formula	symmetry	theory	remark	computed VBM–CBM gap [eV]
triclinic Cs8K8Pb15TcCl48	P1, no. 1	r²SCAN+rVV10	-	2.01
tetragonal NpPt2In7	I4/mmm, no. 139	DFT (r2SCAN)	-	0.00
KTbPdO3	C2/m	hybrid DFT (HSE06)	4f levels left out	2.49
CaLa2Ni6	P-3m1	DFT (r2SCAN)	-	0.00
Ge4TeSe3	Pmn21	HSEsol	-	0.74
orthorhombic ZnPt3O6	Cmmm, no. 65	hybrid DFT (HSE06)	-	1.23
monoclinic HfVO4	P2/c, no. 13	r²SCANh	-	1.98
hexagonal LuAlO3	P6_3cm, no. 185	an optimally tuned hybrid with spin-orbit coupling	-	6.87